Computed values

AM05 predicts that Y5ScSe3S3 (Cm) (remark: doubtful: it includes the strain energy of another functional's geometry) has an excess enthalpy over a mechanical mixture of R3m Sc2SeS and R3m Y2SeS of 15.80 meV atom⁻¹.